Q: What does r2SCAN, against HSE06's band edges give for a N(O) center in Mg4B6O13 (No. 217)?
A: The donor depth below E_c is 5.73 eV, the energy of the defect's acceptor level (E_VBM = 0) is 3.65 eV and the depth of the deepest energy level introduced by nitrogen is 3.09 eV.

Task: estimate the r²SCAN result for CaY2ThC5 (P2/m).
Answer: modulus of rigidity (G) 49 GPa and elastic modulus (E) 125 GPa

Task: estimate the HSE06 result for Cs2S (caesium sulfide) (No. 140).
Answer: computed minimum direct energy gap 1.63 eV

Task: estimate the r²SCAN result for Sr2Sc2GeO3 (No. 129) (remark: the magnetic order is undecided).
Answer: maximum magnetic moment on an individual atom 0.11 μB, saturation magnetisation μ_0M_s 0.01 T, absolute DOS spin polarization at E_F 30 % and energy change from FM to the most stable non-FM ordering 3 meV per magnetic atom